Computed values

α-cristobalite SiO2(101) with 4.9 single silanols per nm², reaction O-H* + Ru(EtCp)2 → O-Ru(EtCp)* + EtCpH (Ru(EtCp)2 = bis(ethylcyclopentadienyl)ruthenium) at a full inhibitor layer of (dimethylamino)trimethylsilane (bound by SiMe3(NMe2) + H* → SiC3H9* + C2H7N; 2.5 per nm²), less one molecule per cell,, 1.63 nm² cell, gas at 10 Pa | transition-state theory on HSE06-D3(BJ)//r2SCAN+rVV10 (remark: not checked against measurements; from a constrained structure, not a true saddle; with estimated vibrations) | E_a(from adsorbed state, 250 °C) in the Arrhenius rate law: 2.69 eV | log10 of the first-order rate constant for reaction of the adsorbed species, in s⁻¹, at 250 °C: -14.8 | log10(k_rev/s⁻¹) at 250 °C: 4.1 | log10 of the reaction probability per impingement at T = 250 °C: -25.6
clean TiN(100), reaction [C4H7O]* + Ru(dmbd)(CO)3 → [C4H7O]Ru(dmbd)(CO)2* + CO (Ru(dmbd)(CO)3 = tricarbonyl(2,3-dimethylbutadiene)ruthenium) at a full inhibitor layer of butanal (bound by butanal → C4H7O* + ½ H2; 5.6 per nm²), 1.78 nm² cell, gas at 10 Pa | transition-state theory on optB88-vdW//r2SCAN+rVV10 (remark: not checked against measurements; a spectator ligand has slipped on or left its metal; with estimated vibrations) | E_a(from adsorbed state, 250 °C) in the Arrhenius rate law: 3.01 eV | log10 of the first-order rate constant for reaction of the adsorbed species, in s⁻¹, at 250 °C: -17.9 | log10(k_rev/s⁻¹) at 250 °C: 12.5 | log10 of the reaction probability per impingement at T = 250 °C: -29.1
a-Si3N4 with 4.3 NH2/nm² and 4.3 NH/nm², reaction N-H* + Ru(tmm)(CO)3 → N-Ru(CO)3(tmm·H)* (Ru(tmm)(CO)3 = tricarbonyl(trimethylenemethane)ruthenium) at a full inhibitor layer of benzotriazole (bound by benzotriazole + NH2* → C6H4N3* + NH3; 3.4 per nm²), 1.16 nm² cell, gas at 10 Pa | transition-state theory on optB88-vdW//r2SCAN+rVV10 (remark: not checked against measurements; a higher saddle may lie on the way; from a constrained structure, not a true saddle; its edge-sharing tetrahedra may be unusually reactive; one patch of a glass that a learned potential made; the slab has a lower form; the true top may be higher; with estimated vibrations) | E_a(from adsorbed state, 250 °C) in the Arrhenius rate law: 2.84 eV | log10 of the first-order rate constant for reaction of the adsorbed species, in s⁻¹, at 250 °C: -14.2 | log10(k_rev/s⁻¹) at 250 °C: 7.2 | log10 of the forward rate per site in s⁻¹ at 250 °C, ignoring the reverse reaction: -21.1
bare Ru(0001), reaction acetone → C3H5O* + H* (by C-H scission), 1.01 nm² cell, gas at 10 Pa | transition-state theory on optB88-vdW//r2SCAN+rVV10 (remark: r2SCAN+rVV10 missed its lab check on sticking probabilities) | E_a(from adsorbed state, 250 °C) in the Arrhenius rate law: 0.40 eV | log10 of the first-order rate constant for reaction of the adsorbed species, in s⁻¹, at 250 °C: 9.1 | log10(k_rev/s⁻¹) at 250 °C: 3.9 | log10 of the reaction probability per impingement at T = 250 °C: -0.2
clean Mo(110) surface, reaction [CHO2]* + Mo(CO)6 → [CHO2]Mo(CO)5* + CO at a full inhibitor layer of HCOOH (bound by HCOOH → CHO2* + ½ H2; 7.2 per nm²), less one molecule per cell,, 1.54 nm² cell, gas at 10 Pa | transition-state theory on optB88-vdW//r2SCAN+rVV10 (remark: not checked against measurements; with estimated vibrations) | E_a(from adsorbed state, 250 °C) in the Arrhenius rate law: 1.77 eV | log10 of the first-order rate constant for reaction of the adsorbed species, in s⁻¹, at 250 °C: -4.0 | log10(k_rev/s⁻¹) at 250 °C: -1.7 | −k_B d ln k_des/d(1/T) of the gaseous product at 250 °C: 1.59 eV | log10(k_des/s⁻¹) of the gaseous product at 250 °C: 2.3 | log10 of the reaction probability per impingement at T = 250 °C: -14.1
a-HfO2 slab with 6.7 surface OH per nm², reaction O-H* + MoO2Cl2 → O-MoO2Cl* + HCl at a full inhibitor layer of (dimethylamino)trimethylsilane (bound by SiMe3(NMe2) + H* → SiC3H9* + C2H7N; 2.5 per nm²), less one molecule per cell,, 1.19 nm² cell, gas at 10 Pa | transition-state theory on optB88-vdW//r2SCAN+rVV10 (remark: not checked against measurements; one patch of a glass that a learned potential made; with estimated vibrations) | E_a(from adsorbed state, 400 °C) in the Arrhenius rate law: 0.69 eV | log10 of the first-order rate constant for reaction of the adsorbed species, in s⁻¹, at 400 °C: 8.0 | log10(k_rev/s⁻¹) at 400 °C: 9.3 | −k_B d ln k_des/d(1/T) of the gaseous product at 400 °C: 0.40 eV | log10(k_des/s⁻¹) of the gaseous product at 400 °C: 12.7 | log10 of the reaction probability per impingement at T = 400 °C: -0.2
clean W(110) surface, reaction Mo(CO)6 → Mo(CO)5* + CO* at a full inhibitor layer of acetylacetone (enol) (bound by Hacac → C5H7O2* + ½ H2; 2.7 per nm²), less one molecule per cell,, 1.48 nm² cell, gas at 10 Pa | transition-state theory on optB88-vdW//r2SCAN+rVV10 (remark: not checked against measurements; with estimated vibrations) | E_a(from adsorbed state, 250 °C) in the Arrhenius rate law: 0.48 eV | log10 of the first-order rate constant for reaction of the adsorbed species, in s⁻¹, at 250 °C: 8.5 | log10(k_rev/s⁻¹) at 250 °C: 12.5 | log10 of the forward rate per site in s⁻¹ at 250 °C, ignoring the reverse reaction: 4.2
NH2/NH3-terminated AlN(0001), with NH2 on 3/4 and NH3 on 1/4 of the topmost Al atoms, reaction N-H* + RuCp2 → N-Ru(C5H5)* + CpH (RuCp2 = bis(cyclopentadienyl)ruthenium), 1.00 nm² cell, gas at 10 Pa | transition-state theory on optB88-vdW//r2SCAN+rVV10 (remark: r2SCAN+rVV10 missed its lab check on sticking probabilities; the polar slab has an unscreened field) | E_a(from adsorbed state, 250 °C) in the Arrhenius rate law: 3.31 eV | log10 of the first-order rate constant for reaction of the adsorbed species, in s⁻¹, at 250 °C: -19.1 | log10(k_rev/s⁻¹) at 250 °C: 12.5 | log10 of the reaction probability per impingement at T = 250 °C: -30.1
amorphous InGaZnO4 with 6.9 OH per nm², reaction Ru(tmm)(CO)3 → Ru(tmm)(CO)2* + CO (Ru(tmm)(CO)3 = tricarbonyl(trimethylenemethane)ruthenium), 1.16 nm² cell, gas at 10 Pa | transition-state theory on HSE06-D3(BJ)//r2SCAN+rVV10 (remark: r2SCAN+rVV10 missed its lab check on sticking probabilities; one patch of a glass that a learned potential made; the slab has a lower form; with estimated vibrations) | E_a(from adsorbed state, 250 °C) in the Arrhenius rate law: 1.59 eV | log10 of the first-order rate constant for reaction of the adsorbed species, in s⁻¹, at 250 °C: -2.7 | log10(k_rev/s⁻¹) at 250 °C: 8.2 | log10 of the reaction probability per impingement at T = 250 °C: -12.3
a-TiO2 slab with 4.1 surface OH per nm², reaction O-H* + Ru(dmpd)2 → O-Ru(dmpd)* + Hdmpd (Ru(dmpd)2 = bis(2,4-dimethylpentadienyl)ruthenium), 1.46 nm² cell, gas at 10 Pa | transition-state theory on r2SCAN+rVV10 (remark: this method missed its lab check on sticking probabilities; one patch of a glass that a learned potential made) | E_a(from adsorbed state, 250 °C) in the Arrhenius rate law: 0.66 eV | log10 of the forward prefactor in s⁻¹ at 250 °C, with the adsorbed state as the initial state: 11.9 | log10 of the first-order rate constant for reaction of the adsorbed species, in s⁻¹, at 250 °C: 5.5 | log10(k_rev/s⁻¹) at 250 °C: 5.7 | log10 of the forward rate per site in s⁻¹ at 250 °C, ignoring the reverse reaction: 3.2
clean p(2×2)-reconstructed Si0.5Ge0.5(100) surface with asymmetric dimers, reaction B2H6 → B2H5* + H*, 1.22 nm² cell, gas at 10 Pa | transition-state theory on r2SCAN+rVV10 (remark: this method missed its lab check on sticking probabilities; a lower path may exist; one random arrangement of the alloy; other bonds change too) | E_a(from adsorbed state, 250 °C) in the Arrhenius rate law: 0.10 eV | log10 of the forward prefactor in s⁻¹ at 250 °C, with the adsorbed state as the initial state: 11.6 | log10 of the first-order rate constant for reaction of the adsorbed species, in s⁻¹, at 250 °C: 10.7 | log10(k_rev/s⁻¹) at 250 °C: 1.3 | log10 of the forward rate per site in s⁻¹ at 250 °C, ignoring the reverse reaction: 3.2
amorphous WO3 with 4.1 OH per nm² (a model of tungsten's native oxide), reaction O-H* + MoCp2H2 → O-MoH2(C5H5)* + CpH (MoCp2H2 = bis(cyclopentadienyl)dihydridomolybdenum), 1.46 nm² cell, gas at 10 Pa | transition-state theory on r2SCAN+rVV10 (remark: this method missed its lab check on sticking probabilities; one patch of a glass that a learned potential made) | E_a(from adsorbed state, 250 °C) in the Arrhenius rate law: 0.94 eV | log10 of the forward prefactor in s⁻¹ at 250 °C, with the adsorbed state as the initial state: 12.3 | log10 of the first-order rate constant for reaction of the adsorbed species, in s⁻¹, at 250 °C: 3.2 | log10(k_rev/s⁻¹) at 250 °C: 10.2 | log10 of the reaction probability per impingement at T = 250 °C: -5.3